| Compound | System | Theory | Remark | r(Ge–H) (newly formed bond, product) [angstrom] |
|---|---|---|---|---|
| Ge(111) surface with each topmost Ge atom bonded to one H atom | etch step (*Ge)2GeH2 + H(g) → (*Ge)GeH3 + *Ge• (H• breaking the Ge-Ge back bond; once the site has reacted with 1 H2), cell area 1.25 nm² | r2SCAN+rVV10 | includes the relief of any strain from the step before | 1.54 |